First-principles data

Q: What does BEEF-vdW give for a neutral vacancy on the C sublattice (VC) in lanthanum cobalt carbide LaCoC (P4_2/mmc) (24-atom cell) (remark: doubtful)?
A: The DOS within ~0.4 eV of EF is 0.772 states/eV per atom.